Simulation summary

## MoSn4C5 (P3m1)
hybrid DFT (HSE06) results
average DOS within approximately ±0.2 eV of the Fermi level: 0.101 states/eV per atom

## SrIr2In9 (P6/mmm), -1.2% (11-20) biaxial strain
MACE-MPA-0 (machine-learned potential) results
E_strained − E_unstrained: 1.203 meV per atom
mean in-plane stress σ_∥ (positive = tensile): -0.660 GPa

## PtTi2Se2Te4 (P-6m2)
r²SCAN+rVV10 results
crystal density: 6.634 g/cm^3
mean nearest-neighbour distance: 2.707 Å
lattice parameter a: 3.736 Å
c: 19.86 Å
average distance from the Ti site to its 6 nearest neighbors: 2.784 Å

## Li2CdSiSe3Te (Cm), external pressure of 0.5 GPa
AK13 results
computed VBM–CBM gap: 2.67 eV